First-principles data

[HSE06] sinoite (disilicon dinitride oxide), aluminum-vacancy pair (Al_Si–V_N), lowest-energy structure taken separately for each charge (remark: not checked against measurements): defect relaxation volume in charge state -1 at E_F = E_VBM = 5.3 Å³, relaxation volume in charge state -1 with the Fermi level at the conduction band minimum = -4.0 Å³
[HSE06] diamond-cubic germanium [Fd3̄m], vacancy-hydrogen pair (V_Ge–Hᵢ), at the measured lattice, charge 0, spin 1/2, about Cs symmetry, nucleus: Ge with 3 Ge at 2.46 to 2.55 Å and 1 H at 2.72 Å, 3.57 Å from the atom with the most spin, mean of 2 alike (remark: probably depends on the cell's size; sensitive to the k-mesh; the isotropic part lacks core polarization): isotropic ⁷³Ge hyperfine constant = -33.0 MHz, ⁷³Ge anisotropic hf coupling A_aniso (A∥ = A_iso + 2A_aniso) = -1.98 MHz
[RPBE//r2SCAN+rVV10] hydroxylated β-Ga2O3(010), with 5.8 terminal OH and 5.8 bridging OH per nm², reaction O-H* + Ga(NEt2)3 → O-Ga(NEt2)2* + HNEt2 (first ligand exchange), 1.37 nm² cell (remark: r2SCAN+rVV10 missed its lab check on barriers; other bonds change too; the path ends above the lowest product, and the step's own rise may be far lower): E_a,overall incl. desorption (largest energy increase from any state to a later one) = 0.95 eV
[rev-vdW-DF2] bare Rh(111) substrate, ordered monolayer of the phosphonic acid C10H6F17O3P (R-PO(OH)2 → RPO3H* + ½ H2, R = 1H,1H,2H,2H-perfluorodecyl), 2-molecule cell, 3.22 molecules/nm² (remark: this kind of calculation missed its lab check): ML thickness (top atom of uncoated substrate to top atom of film, leaving out H) = 14.5 Å
[harmonic transition-state theory on rev-vdW-DF2] decomposition of SiH₄* into SiH₃* and H* over Si/Ti-terminated TiSi₂(131) in the C54 phase (lattice constants ordered a < b < c) (remark: this method missed its lab check on barriers): log10(k_f/s⁻¹) at 200 °C = 12.8, log10(k_f/s⁻¹) at 300 °C = 12.9, log10(k_f/s⁻¹) at 400 °C = 13.0, log10 of the backward rate constant in site⁻¹ s⁻¹ at 300 °C and unit coverages = 7.9, log10 of the reactive sticking coefficient at 300 °C = 0.0
[binary-encounter-Bethe (BEB) theory on G0W0 levels//ωB97X-D3(BJ)] gaseous WO2Br, name: bromodioxotungsten (remark: not checked against measurements): 10 eV total electron ionisation (EI) cross-section = 0.00634 Å², 12 eV total electron ionisation (EI) cross-section = 0.155 Å², 15 eV total electron ionisation (EI) cross-section = 1.42 Å², 20 eV total electron ionisation (EI) cross-section = 4.08 Å², 30 eV total electron ionisation (EI) cross-section = 7.55 Å², 50 eV total electron ionisation (EI) cross-section = 10.5 Å²
[rev-vdW-DF2] Ni(CH2CHCH2)Cp adsorbed on Ni-terminated δ-Ni2Si(100) (axes b < a < c) precovered with 3.8 Cl per nm², 1.05 nm² cell: net charge of the adsorbed species by Bader analysis = -0.31 e, work-function difference between the surface with and without the adsorbate = -1.18 eV, highest-frequency harmonic mode of the adsorbate = 3137 cm⁻¹
[RPBE//rev-vdW-DF2] MoF₆* → MoF₅* + F* over Si-terminated tetragonal MoSi₂(112) in the presence of 6.5 CH₃ per nm², 1.24 nm² surface supercell (remark: the layer has a lower arrangement that the search missed; the saddle has no imaginary mode on a rigid slab; the surface itself rearranges; the layer rearranges into a higher form than its reference, and a lower one may exist; may include a further rebuilding of the surface; any barrier to entering the layer is left out; the saddle is mainly another motion than the bond's breaking): transition-state energy relative to the gas-phase reactant = 0.71 eV
[LC-ωPBE-D3(BJ)/SMD//B3LYP-D4] the aqueous cleavage of the Si-N bond of Si(OH)3-NHSi(OH)3 (a cluster model of silicon nitride) by H3PO4, 3 further explicit waters, etchant at 1 mol/L, associative path (remark: this method missed its lab check; in ωB97M-V/SMD it lies below a neighboring minimum, so is no barrier from that side): ΔG of TS2 vs. separated reactants (H transfer, 25 °C) = 9.6 kJ mol⁻¹
[r2SCAN on r2SCAN+rVV10 geometries] aminated m-HfO₂(001) with 3.8 bridging NH₂/nm² and 3.8 bridging OH/nm², surface O atom (bonded to 2 Hf, and to Si of the adsorbate; accepting an H bond from O; 0.3 Å below the adsorbate-free surface's top heavy atom) beside intact adsorbed SiF4, surface coverage 0.95 nm⁻² (remark: the surface is metastable, as it has a lower form): Bader charge on O in the ground state = -1.45 e, Bader charge on O in the core-hole state, including the charge of the hole = -0.87 e
[LAK on r2SCAN geometries] amorphous gallium-zinc oxide (1:2 Ga:Zn), O atom (bonded to 2 Ga and 1 Zn; 3.08 Å from the defect) at an O vacancy (charge 0; the missing O was bonded to 1 Ga and 2 Zn; nearest metals Ga at 1.5 Å, Zn at 1.5 Å, Zn at 2.1 Å, Ga at 3.2 Å and Zn at 3.4 Å) (remark: such values missed their lab check; a learned potential made the glass): ¹⁷O quadrupolar coupling constant C_Q = 5.13 MHz
[rev-vdW-DF2 on r2SCAN+rVV10 geometries] amorphous CaMgSi₂O₆ network, reaction Ca-O + HF → Ca-F + H-O of one molecule with one Ca-O bond, one site picked for a low TS, d(Ca–O) = 2.31 Å, CN(attacked Ca) = 6 O, CN(leaving O) = 1 Si + 2 Ca, angles to the bond at O = 108°, 132° (remark: the same calculation in r2SCAN+rVV10 missed its lab check on reaction energies; a learned potential made the glass; other bonds change too; the search is unsure in glasses with a metal; the molecule falls apart with no barrier; the attacked bond doesn't fully break): reaction energy ΔE referenced to the isolated molecule and the bare glass, negative if favorable = -1.44 eV
[HSE06 on r2SCAN geometries] rhombohedral InGaZnO₄ (R3m) with Pb substituting for 11.1% of the Ga (1.4×10²¹ dopants per cm³), ordered uncharged dopants in a crystal with separate gallium and zinc layers, r2SCAN-optimized lattice of the undoped material, spin-orbit effects ignored (remark: not checked against measurements): calculated average majority-spin in-gap impurity band energy relative to the VBM = 2.00 eV, calculated bottom of the majority-spin impurity band in the band gap, measured from the valence band maximum = 1.61 eV, calculated in-gap IB maximum, E_max − E_v (majority spin) = 2.08 eV, degree of filling of the spin-majority impurity band in the forbidden gap = 100 %, percentage lead character of the dopant-induced in-gap band in the majority spin channel = 36 %, contribution from the neighbours of Pb to the impurity band in the band gap (majority spin) = 47 %
[r2SCAN] Sn substituting for Si at the (211) twin boundary in C11b WSi2, substituting for Si 1.2 Å from the boundary plane, one solute atom per 0.85 nm² (remark: not checked against measurements): solute binding energy relative to a substitutional site in bulk WSi₂, negative if bound = -0.19 eV
[r2SCAN on r2SCAN+rVV10 geometries] clean anatase-TiO₂(101) slab, surface Ti atom (bonded to 5 O, and to F of the adsorbate; 0.7 Å below the adsorbate-free surface's top heavy atom; one of 2 alike) beside intact adsorbed SiF4, surface coverage 0.86 nm⁻² (remark: at best metastable, as a reacted form is lower): Bader charge on Ti in the ground state = 2.30 e, Bader charge on Ti in the core-hole state, including the charge of the hole = 2.10 e
[r2SCAN+rVV10] bare (111)-oriented Cu₂O substrate, etch step F2(g) → F (on 1 Cu) + F (on 3 Cu), with the surface's Cu-Cu and Cu-Cu formed, and Cu-Cu and Cu-Cu parted (F2 breaking its F-F bond), 1.24 nm² supercell (remark: a state is metallic, and so sensitive to the k-mesh; the surface is metastable, as it has a lower form): calculated post-reaction thin-slab bandgap (products adsorbed, surface states included) = 0.05 eV
[PBEsol] one cobalt adatom on a 1×1 commensurate molybdenum overlayer two atomic layers thick on Ta(110) (remark: not checked against measurements; the added element's arrangement is assumed): adatom migration barrier for hopping in the most favorable direction = 0.466 eV
[HSE06-D3(BJ)//r2SCAN+rVV10] a-Si₃N₄ surface at coverages of 4.3 nm⁻² for NH₂ and 4.3 nm⁻² for NH, etch step (*N)3Si(OH) + H2O(g) + H2O(g) → (*N)2Si(OH)2 + *NH + H2O(g) (H2O breaking the Si-N back bond, with a second H2O as the proton's relay), attack on the 1.78 Å bond of the Si with pre-reaction bonds to O (1.65 Å) and N (1.73, 1.78, 1.79 Å), in a cell of 1.16 nm² (remark: not checked against measurements; one patch of a glass that a learned potential made; one site of one small amorphous model; the surface is metastable, as it has a lower form): combined adsorption energy E_ads of both molecules in the pre-reaction complex (negative if favourable) = -1.43 eV, reaction energy from separated reactants to separated products at the most favorable site found = -1.60 eV
[r2SCAN-D4//ωB97X-D3(BJ)] gaseous Hf(GeH3)(NMe2)3, name: tris(dimethylamido)(germyl)hafnium (remark: not checked against measurements): first vertical ionization energy = 7.37 eV, first adiabatic ionization energy = 7.24 eV
[HISS] monoclinic ZrO2 [P21/c], N on O's site, on the O site with 3 Zr neighbours at a mean 2.09 Å, net spin 1 μB at charge +2 and 0 μB at charge +1, in a metastable form at charge +2 (remark: one charge is never the lowest (negative U); such values missed their lab check): emission FWHM at 0 K for electron capture in charge state +2 = 0.63 eV
[DD-r2SCAN] alpha-gallium nitride, beryllium-oxygen pair (Be_Ga–O_N), lowest-energy structure taken separately for each charge (remark: not checked against measurements): lowest eigenvalue of the elastic dipole tensor in charge state 0 (positive for lattice expansion) = -9.7 eV, middle principal value of the elastic dipole tensor P_ij at q = 0 (positive = expands the crystal) = -9.7 eV, largest eigenvalue of the defect force-dipole tensor at charge 0 (positive when the defect expands the lattice) = -3.4 eV
[LAK on r2SCAN geometries] amorphous indium-zinc oxide (1:2 In:Zn), metal with a share of the trapped electrons at interstitial H (charge -1; with two electrons trapped on metals) (remark: such values missed their lab check; a learned potential made the glass; most sites may ionize in a larger cell; most sites include a lasting rearrangement of the glass; most sites are probably less stable than at charge +1): mean absolute ⁶⁷Zn quadrupolar coupling constant C_Q over 16 sites where that atom is Zn = 20.0 MHz, smallest magnitude of C_Q = e²qQ/h for ⁶⁷Zn among 16 sites where the species is Zn = 11.3 MHz, maximum magnitude of the ⁶⁷Zn quadrupolar coupling constant C_Q over 16 sites where that atom is Zn = 42.1 MHz, ⁶⁷Zn NQCC (C_Q) magnitude scatter (1σ, N = 16 Zn sites) = 7.2 MHz
[optB88-vdW//rev-vdW-DF2] splitting of surface-bound CoH(PF₃)₄ into surface-bound Co(PF₃)₄ and H on the Co/Si-terminated (100) face of CoSi already carrying 20.5 adsorbed cobalt atoms per square nanometer, 1.56 nm² surface supercell (remark: the same calculation in rev-vdW-DF2 missed its lab check on clean surfaces' barriers; it may split as it lands): E_a from the adsorbed reactant = 0.26 eV
[HSE06-D3(BJ)//r2SCAN+rVV10] bulk crystalline CaO [Fm-3m], etch reaction CaO(s) + 2 HCl(g) + 2 pyridine(g) → CaCl2(py)2(g) + H2O(g) (py = pyridine) (remark: only r2SCAN+rVV10 has a lab check's verdict): overall ΔE per removed atom = -1.37 eV